- Na2HfGeO5 (P4/nmm, tetragonal): r2SCAN+rVV10 formation energy -2.6 eV per atom
- Rb2Mg7Te8 (P-4m2, tetragonal): r2SCAN+rVV10 net magnetic moment 0.0 μB per atom